DFT results

gas-phase silylation Al(CH3CH(CH3)O)(CH3)2 + SiH4 → Al(CH3CH(CH3)O)(SiH3)(CH3) + CH4 | r2SCAN-D4//ωB97X-D3(BJ) (remark: not checked against measurements) | 298 K activation enthalpy for the singlet channel measured from the separated-reactant asymptote 120.4 kJ/mol